Computed values

Si at the Sb position (Si_Sb) in hexagonal Hf₅CuSb₃ (space group P6₃/mcm) (1/12 substitution) was studied in r²SCAN+D3(BJ)-ATM+SOC (remark: doubtful: it includes the strain energy of another functional's geometry), where its substitution energy equals -0.2 eV.
The (110) surface plane of TiO₂-II (3.5-Å-thick slab) was studied in r²SCAN+rVV10, where its E_vac − E_CBM equals 4.4 eV. In experiments on TiO2 (phase not stated), the electron affinity is 4.8 eV (single crystal, (110) face, derived from measured work function minus bulk Fermi level depth, UPS and conductivity).
tetragonal Ta₄Ru₃Al (space group P4/mmm) was studied in DFT (PBEsol), where its minimum optical phonon frequency ω_min at the Γ point (imaginary modes negative) equals 51.16 cm⁻¹.
Within r2SCAN meta-GGA, orthorhombic Pb₂SnS₃ (space group Immm) is found to have a lattice parameter a of 4.187 Å, a b-axis length of 5.925 Å, a c of 12.57 Å, a ρ of 6.704 g/cm^3, an average nearest-neighbor distance of 2.939 Å and a shortest interatomic distance d_min of 2.916 Å.
Within MACE-MPA-0 (machine-learned potential), orthorhombic CoCu₅Pd₃ (space group Imm2) is found to have an E_form of 0.0 eV/atom.
Ta4Mo3 (space group C2/m) was studied in DFT (PBEsol), where its volume per atom equals 17 Å³ per atom.
Within HSE06 hybrid DFT, cubic BaPbHfZrO₆ (space group F4̄3m) is found to have a conduction-band effective mass of 0.37 m₀.
Within r²SCAN+rVV10, the (112̄0) surface plane of trigonal Ru₃Ir₂Ni (space group P3m1) (6.7-Å-thick slab) (remark: doubtful: it includes the strain energy of another functional's geometry) is found to have a surface energy γ of 3.7 J/m2.
The neutral Mg vacancy (V_Mg) in monoclinic Mg₂YCu₉ (space group C2/m) (cell size N_atoms = 36) was studied in DFT (PBEsol), where its electronic DOS in a window of about ±0.4 eV centered on the Fermi energy equals 0.424 states/eV per atom.
tetragonal MnNi₄Ge₆ (space group I4̄2m) was studied in DFT-LDA (remark: doubtful: it includes the strain energy of another functional's geometry), where its E_form equals -0.1 eV/atom.
Within HSE03+SOC, the (100) surface plane of tetragonal Hf₂CN (space group P4/nmm) (4.8-Å-thick slab) (remark: doubtful: it includes the strain energy of another functional's geometry) is found to have a surface energy γ of 3.7 J/m2.
Within r2SCAN meta-GGA, the (100) surface plane of tetragonal MgLaCuGa₂ (space group I4̄m2) (4.3-Å-thick slab) is found to have an average nearest-neighbor distance of 2.593 Å, a vertical distance between the film's topmost and bottommost nuclei of 3.761 Å and a shortest interatomic distance d_min of 2.404 Å.